Calculated properties

[DD-RSH-CAM] CaHe2HfF6 (space group Fm-3m, no. 225): calculated energy gap = 15.4 eV